DFT results

pristine Ir(111), band of the rock of CH3 bonded to N (the highest in wavenumber of 3 such; one mode per cell) at the reacting site before the step NMe2* + H* → HNMe2 (earlier: HNMe2 dissociates at a bond to H), 1.0 nm² per periodic cell / r2SCAN+rVV10 (remark: not checked against measurements) / IR band intensity per simulation cell (electric field along the surface normal): 1.4 km/mol
tungsten hemicarbide (W2C) [P-31m], N trapped at a vacancy of C, most stable of the nonequivalent C vacancy sites, N neighboring 6 W / PBEsol on rescaled r2SCAN geometries (remark: not checked against measurements; the lowest interstitial has a host atom off its site, which may take a high barrier to reach; in the undisturbed crystal it would dissolve less, bind to vacancies more strongly and perhaps move faster; includes the vacancy's move to another kind of site) / ZPE-uncorrected E_bind(N_i–vacancy) with attraction taken as positive: 1.12 eV / N–vacancy binding energy (relative to interstitial N, positive for attraction, with r2SCAN ZPE correction): 1.12 eV
4H-carborundum [P63mc], arsenic–scandium complex (As_Si–Sc_Si), 4H phase, S = 1/2 center at the Si h site and Si k site, net charge +1 e, local symmetry close to Cs / DD-PBE0 on HSE06 geometries / combined contribution of all arsenic atoms to the net spin magnetisation: 0.00 electrons / combined contribution of all carbon atoms to the net spin magnetisation: 0.86 electrons / combined contribution of all scandium atoms to the net spin magnetisation: 0.10 electrons / combined contribution of all silicon atoms to the net spin magnetisation: 0.04 electrons
reaction of GeCl(NH2)3 with NH3 to form Ge(NH2)4 and HCl in the gas phase / ωB97M-V//ωB97X-D3(BJ) (remark: this method missed its lab check on activation energies) / enthalpy of the singlet transition state for step 1 of 2 relative to the separated reactants at 298 K: 18.6 kJ/mol
alpha-quartz silicon(IV) oxide, germanium–copper complex (Ge_Si–Cu_i), most stable geometry for each charge state / DD-r2SCAN (remark: not checked against measurements) / relaxation volume of the defect with charge +2, electron chemical potential at the VBM: 3.2 Å^3 / Ω_rel for q = +2 with EF at the conduction-band minimum: 44.6 Å^3
iridium monosilicide (IrSi) [Pnma], vacancy-assisted magnesium migration, Si sublattice, paired with V_Si, lattice parameters b < a < c, rich limits at the elemental references or the onset of spontaneous vacancy formation, other compounds not considered / optB86b-vdW on r2SCAN geometries (remark: the same calculation in r2SCAN missed its lab check; an upper bound; diffusion in real samples may be far faster) / activation energy of diffusion with equilibrium vacancies, Ir-rich: 3.13 eV / activation energy of diffusion with equilibrium vacancies, Si-rich: 4.43 eV
amorphous form of In2O3, O atom (bonded to 4 In; 3.95 Å from the defect) at an O vacancy holding two H (charge +2; as one H on metal and a hydroxyl; the missing O was bonded to 4 In; nearest metals In at 2.1 Å, In at 2.1 Å, In at 2.4 Å, In at 2.6 Å and In at 3.5 Å) / r2SCAN (remark: not checked against measurements; a learned potential made the glass; without the cell's charged background, about 0.2 eV higher per unit of positive charge; with the core hole its sign may differ) / initial-state ΔBE(O 1s) vs. the O mean in the defect-free film: 0.42 eV / initial-state O 1s core-level binding energy shift relative to the same atom in the defect-free structure: 0.08 eV
pristine (110) surface of rutile SnO2, ordered monolayer of the thiol C11H25NS (R-SH → RS* + H*, R = 11-aminoundecyl, H* on a surface anion) / rev-vdW-DF2 (remark: this kind of calculation missed its lab check; sensitive to the slab's thickness) / molecular areal density of lowest energy per molecule (candidates 2.33, 3.11 and 4.66): 2.33 molecules/nm²
W diffusion along the coincidence interface of Mo(110) with Ti-terminated TiN(111), 14:13 supercell match, relative rotation 0.8°, with the strain (0.2% and -2.7%) applied to TiN / r2SCAN (remark: this method missed its lab check; an idealized interface) / sum of migration energy along [-111] and any defect formation energy: 4.40 eV / sum of migration energy along [1-12] and any defect formation energy: 4.40 eV / activation energy difference relative to bulk diffusion, along the easiest direction: -0.31 eV / activation energy in the easiest direction minus the bulk value, plus the segregation energy: -0.31 eV
silicon (100)-(2×1) with coadsorbed OH and H (one of each per dimer, non-alternating along the row) after replacement of OH with chlorine to a coverage of 0.8 × 10¹⁴ atoms/cm², recoil ejection of SiCl from the surface, 1.18 nm² cell, 0 K, initial velocity along the outward normal given to the whole SiCl unit, which is anchored by 3 Si-Si bonds and whose Si sits 2.10 Å below the top atom / r2SCAN molecular dynamics (remark: this method missed its lab check on differences between elements' cohesive energies; a weaker kick sends it skimming sideways, and might free it in the end; the threshold for a recoil of one of its atoms alone could be quite different) / recoil energy at the ejection threshold: 9.83 eV / threshold recoil energy / frozen-atom removal energy: 1.54
MoO2Cl2* dissociation into MoO2Cl* and Cl* on the Si-terminated (112) surface of tetragonal MoSi2 with 5.6 preadsorbed I atoms per nm², slab cell with a surface area of 1.24 nm² / RPBE//rev-vdW-DF2 (remark: the surface itself rearranges; the layer rearranges into a higher form than its reference, and a lower one may exist; the search may have missed a lower arrangement of the layer; only an estimate, as no saddle converged; further bonds break past the saddle) / transition-state energy referenced to the vapour-phase reactant: 1.53 eV / change in transition-state energy from the clean surface, with both energies relative to the gas: 2.74 eV
surface Al(CH3)2Cl splitting into Al(CH3)Cl and CH3, all adsorbed, on Al/Ni-terminated NiAl(110) precovered with 3.2 PF3 per nm², slab cell with a surface area of 0.94 nm² / harmonic transition-state theory on r2SCAN+rVV10//rev-vdW-DF2 (remark: the same calculation in rev-vdW-DF2 missed its lab check on clean surfaces' barriers; it may split as it lands; may be too fast, as any rise to the separated fragments isn't counted) / log10(kf/s⁻¹) at 200 °C: 10.0 / log10(kf/s⁻¹) at 300 °C: 10.4 / log10(kf/s⁻¹) at 400 °C: 10.7
chlorinated rutile TiO2(110), with 2.6 terminal Cl and 2.6 bridging Cl per nm², F atom (bonded to 2 Ti of the surface) of reacted F2 (split into 2 × F (on Ti)), adsorbed at an areal density of 0.87/nm² / r2SCAN on r2SCAN+rVV10 geometries (remark: other products may be lower) / ground-state Bader charge of F: -0.70 e / F Bader charge (core-hole state, incl. hole charge): -0.01 e / screening electrons gained by the adsorbate with the core hole (Bader count, which overstates charge transfer): 0.29
beta-gallium sesquioxide, indium–oxygen complex (In_Ga–O_i), charge -1, spin 1/2, on the Ga site with 6 O at a mean 2.00 Å, about C1 symmetry, nucleus: O with 2 Ga at 1.85 to 1.86 Å and 1 In at 2.11 Å, 2.16 Å from the atom with the most spin / r2SCAN on HSE06 geometries (remark: this charge is never the stable one) / quadrupolar coupling constant χ of oxygen-17: -2.16 MHz / N↑ − N↓ in the atom's Voronoi cell: 0.204 electrons
non-crystalline In-Zn oxide of metal composition In:Zn = 5:1, In atom (bonded to 7 O; to 6 O without the defect; 3.19 Å from the defect) at an O vacancy with one H 3.7 Å away (charge -1; as H on metal; the missing O was bonded to 3 In; the metals nearest to the vacant site are In at 1.9 Å, In at 2.0 Å, In at 2.4 Å, In at 2.7 Å and Zn at 4.0 Å) / r2SCAN (remark: such values missed their lab check, which had only other elements; a learned potential made the glass; the structure isn't a minimum in HSE06; it may ionize in a larger cell; metals trap two of the electrons, and in HSE06 such forms are almost never as stable as charge +1) / ¹¹⁵In quadrupole coupling C_Q (eQV_zz/h): 214 MHz / asymmetry parameter η of the electric field gradient tensor: 0.54
Pb substitutional at the Sn site of freestanding single-layer 1T-SnSe2 / HSE06 (remark: such sites, shapes and spins missed their lab check) / total spin moment, charge state -2: 0.0 μB / minimum Pb–Se distance for defect charge -2: 2.97 Å / Bader charge of the Pb atom in charge state -2: 0.96 e